monoclinic P21/c HfO$_2$ with 9.38% cation-site Be doping and 4.69% of O sites vacant for charge compensation, fully relaxed, single Hf$_{29}$Be$_3$O$_{61}$ SQS; DFT-LDA; mean static permittivity (at fixed strain): 16.0; lowest principal static permittivity (at fixed strain): 14.0; middle principal static permittivity (at fixed strain): 16.5; highest principal static permittivity (at fixed strain): 17.4
polar orthorhombic (Pca21) ZrO2 with Lu on 12.5% of the cation sites and compensating vacancies on 3.12% of the O sites, stress-free, one quasi-random Zr28Lu4O62 cell; DFT-LDA (remark: the polar phase is strongly distorted; the atoms moved further after the cell was relaxed, which leaves some stress); mean static permittivity (at fixed strain): 36.0; static permittivity along the long axis a (at fixed strain): 22.1; static permittivity along b (at fixed strain): 27.7; static permittivity along the polar axis c (at fixed strain): 58.0
Pca2₁ ZrO$_2$ with 6.25% Gd on cation sites, compensated by vacancies on 1.56% of O sites, (111) film, in-plane biaxial strain -1%, a single quasi-random Zr$_{30}$Gd$_2$O$_{63}$ configuration; DFT-LDA (remark: not checked against measurements; the polar phase is strongly distorted); mean static permittivity (at fixed strain): 38.8; static permittivity normal to the film (at fixed strain): 34.8; mean optical permittivity: 5.42; static permittivity along the long axis a (at fixed strain): 21.8; static permittivity along b (at fixed strain): 31.1; static permittivity along the polar axis c (at fixed strain): 63.5
Pca2₁ ZrO$_2$ with 6.25% Al on cation sites, compensated by vacancies on 1.56% of O sites, (111) film, in-plane biaxial strain -1%, a single quasi-random Zr$_{30}$Al$_2$O$_{63}$ configuration; GGA-PBEsol (remark: not checked against measurements); mean static permittivity (at fixed strain): 37.3; static permittivity normal to the film (at fixed strain): 36.9; mean optical permittivity: 5.38; static permittivity along the long axis a (at fixed strain): 21.9; static permittivity along b (at fixed strain): 29.8; static permittivity along the polar axis c (at fixed strain): 60.2
anatase-structured TiO$_2$–HfO$_2$ ordered as a (001) superlattice, 3 and 1 cation planes in turn, stress-free, space group C2, the ideal anatase cell's axes a ≤ b, single domain at 0 K and fixed strain; r²SCAN+rVV10 with PBEsol's Born charges and ε∞ (remark: this method missed its lab check; functionals disagree on whether it's polar; the cell is polar, so this may be a frozen ferroelectric's response; its symmetry isn't settled); mean static permittivity: 50.4; static permittivity normal to the layers: 22.4; static permittivity along a: 64.4; static permittivity along b: 64.4; static permittivity along c: 22.5
Pca2₁ ZrO$_2$ with 6.25% Pb on cation sites, compensated by vacancies on 3.12% of O sites, fully relaxed, single Zr$_{30}$Pb$_2$O$_{62}$ SQS; DFT-LDA; mean static permittivity (at fixed strain): 25.6; static permittivity along the long axis a (at fixed strain): 22.8; static permittivity along b (at fixed strain): 26.4; static permittivity along the polar axis c (at fixed strain): 27.7
Pca2₁ ZrO$_2$ with 3.12% Mg on cation sites, compensated by vacancies on 1.56% of O sites, (111) film, in-plane biaxial strain 0%, a single quasi-random Zr$_{31}$MgO$_{63}$ configuration; GGA-PBEsol (remark: not checked against measurements); mean static permittivity (at fixed strain): 26.3; static permittivity normal to the film (at fixed strain): 26.7; mean optical permittivity: 5.43; static permittivity along the long axis a (at fixed strain): 22.3; static permittivity along b (at fixed strain): 28.3; static permittivity along the polar axis c (at fixed strain): 28.3
tetragonal (P42/nmc) ZrO2 with Y on 6.25% of the cation sites, compensating vacancies on 1.56% of the O sites and uncompensated vacancies on 1.56% of the O sites, stress-free, one quasi-random Zr30Y2O62 cell; DFT-LDA (remark: the same calculation in r2SCAN+rVV10 missed its lab check); mean static permittivity (at fixed strain): 35.2; lowest principal static permittivity (at fixed strain): 24.1; middle principal static permittivity (at fixed strain): 38.5; highest principal static permittivity (at fixed strain): 43.2
perovskite SrTiO3 with 1 Si for Ti in 4 formula units, stress-free, space group P4/m, pseudocubic axes a ≤ b ≤ c, single domain at 0 K and fixed strain; GGA-PBEsol (remark: the same calculation in r2SCAN+rVV10 missed its lab check; omits the quantum motion that keeps real SrTiO3 non-polar); mean static permittivity: 125; static permittivity along a: 140; static permittivity along b: 140; static permittivity along c: 94.7
polar orthorhombic (Pca21) ZrO2 with Y on 12.5% of the cation sites and compensating vacancies on 3.12% of the O sites, (111) film at +2% biaxial strain, one quasi-random Zr28Y4O62 cell; r²SCAN+rVV10 (remark: not checked against measurements; the polar phase is strongly distorted; a more distorted form of the stress-free polar phase is lower; linear only in small fields); mean static permittivity (at fixed strain): 35.5; static permittivity normal to the film (at fixed strain): 35.2; static permittivity along the long axis a (at fixed strain): 22.2; static permittivity along b (at fixed strain): 29.8; static permittivity along the polar axis c (at fixed strain): 54.6
monoclinic (P21/c) HfO2 with Ca on 3.12% of the cation sites and compensating vacancies on 1.56% of the O sites, stress-free, one quasi-random Hf31CaO63 cell; r²SCAN+rVV10; mean static permittivity (at fixed strain): 17.1; lowest principal static permittivity (at fixed strain): 14.2; middle principal static permittivity (at fixed strain): 17.9; highest principal static permittivity (at fixed strain): 19.2
Hf$_{0.5}$Zr$_{0.5}$O$_2$ (Pca2₁) doped with Ce at 6.25% of the cation sublattice, (111) film, in-plane biaxial strain -3%, a single quasi-random Hf$_{15}$Zr$_{15}$Ce$_2$O$_{64}$ configuration; r²SCAN (remark: not checked against measurements); mean static permittivity (at fixed strain): 23.9; static permittivity normal to the film (at fixed strain): 26.0; mean optical permittivity: 5.02; static permittivity along the long axis a (at fixed strain): 20.2; static permittivity along b (at fixed strain): 24.8; static permittivity along the polar axis c (at fixed strain): 26.8